Calculations on tetragonal AuRbCs4O2Te in P4/mmm, No. 123 with r²SCAN yield a calculated band gap of 1.39 eV.
Calculations on rhombohedral Al3GaNb2 in R-3m, No. 166 with BEEF-vdW yield a formation energy per atom of -0.26 eV/atom.
With HSEsol, we obtain for tetragonal Cu3Au5 in P4/mmm, No. 123 a DOS within ~0.2 eV of EF of 0.193 states/eV per atom.
Calculations on orthorhombic Ir2ZrSi in Cmcm, No. 63 with PET-OMat-S (machine-learned potential) (remark: without LO-TO splitting) yield a highest phonon wavenumber at q = 0 (without LO–TO splitting) of 389 cm-1.
Calculations on orthorhombic PbH3Br in Cmc21, No. 36 with DFT-LDA yield a volume per atom of 17.1 Å3/atom.
Calculations on cubic Zn2SiSe4 in Fd-3m, No. 227 with optPBE-vdW yield a bulk modulus K of 62 GPa.
Calculations on tetragonal CoTa2Si2 in P4/mbm, No. 127 with HSE (remark: doubtful: it includes the strain energy of another functional's geometry) yield a formation energy per atom of -0.43 eV/atom.
With HSE03+SOC, we obtain for tetragonal Ag2Pd5S in I4mm, No. 107 a volume per atom of 16.2 Å3/atom.